Calculated properties

hexagonal BaPd [P63/mmc] by r2SCAN meta-GGA -> Ba-5d N(EF) per eV per Ba atom 0.30, Pd-4d N(EF) per eV per Pd atom 0.036
rhombohedral V2ZnC [R3m] by r2SCAN meta-GGA -> reflectance trough wavelength 600 nm, dip reflectance 49 %